Simulation summary

* rhombohedral NiCuSn₆ in R3̄, rhombohedral, Co_Ni center, 1-in-4 replacement: r2SCAN near-Fermi-level density of states (DOS, window half-width ≈ 0.4 eV) 0.443 states/eV per atom
* Ba2Ag, (100) film, about 12 Å thick: PBEsol a-axis lattice constant 4.047 angstrom, lattice parameter b 14.71 angstrom, ⟨dNN⟩ 3.364 angstrom, geometric thickness (center to center of the outermost atoms) 10.13 angstrom
* tetragonal Ir₃Ni(1 0 0) surface in I4/mmm, tetragonal, t_film = 5.6 Å: PBEsol vacuum work function 5.46 eV
* Pt5Al in P4/mmm, (110) surface, 7.9 Å film: PET-OMat-S (machine-learned potential) surface formation energy 1.73 J/m2
* monoclinic ScIn₆GaN₈ in Pm, monoclinic, neutral V_In center (site 5 of 6), 32-atom host supercell: r2SCAN net spin magnetization integrated over the cell 3 μB, largest local magnetic moment (spin contribution) 0.724 μB
* trigonal Mg₃ZrCu₈ in P3m1, trigonal: r2SCAN a-axis lattice constant 4.944 angstrom, unit-cell edge length c 8.032 angstrom
* tetragonal Ba₃Mg₂(1 0 1) surface in P4/mmm, tetragonal, t_film = 12.6 Å: LDA near-Fermi-level density of states (DOS, window half-width ≈ 0.2 eV) 0.960 states/eV per atom
* tetragonal CoPd₄Al₅(1 0 1) surface in P4/mmm, tetragonal, t_film = 11.6 Å: HSE06 (remark: doubtful: it includes the strain energy of another functional's geometry) surface formation energy 1.97 J/m2
* MgLa₂Ga₂, (100)-cut slab, thickness t ≈ 8 Å (ordered-cell indices), Al substitution at the outermost Ga sites: PBEsol near-Fermi-level density of states (DOS, window half-width ≈ 0.2 eV) 1.290 states/eV per atom
* monoclinic Nb₂Mo₂CN₃(1 1 0) surface in P2/m, monoclinic, t_film = 5.1 Å: r2SCAN vacuum work function 3.74 eV
* rhombohedral V₄W(101̄1) surface in R3̄m, rhombohedral, t_film = 10.6 Å: r2SCAN vacuum work function 3.76 eV
* SrRhF6 in R-3m, neutral F vacancy, 24-atom cell: r2SCAN net spin magnetization integrated over the cell 2 μB, largest local magnetic moment (spin contribution) 0.569 μB
* tetragonal aluminium antimonide (AlSb) in P4₂/mnm, tetragonal, (1 0 0) face, t_film = 18.7 Å: optPBE-vdW calculated electronic band gap 0.41 eV; vs expt.: bulk AlSb (F-43m): band gap = 1.58 eV (indirect)
* monoclinic SrSnGeO₅ in C2/c, monoclinic, Bi_Ge center, 1-in-4 replacement: vdW-DF-cx (remark: doubtful: it includes the strain energy of another functional's geometry) substitution energy E_sub 3.60 eV
* orthorhombic MgCd₂S₃ in Cmc2₁, orthorhombic: optPBE-vdW calculated electronic band gap 1.89 eV
* orthorhombic ScIn₂N₃ in Immm, orthorhombic: r2SCAN a-axis lattice constant 3.262 angstrom, lattice parameter b 4.643 angstrom, unit-cell edge length c 9.692 angstrom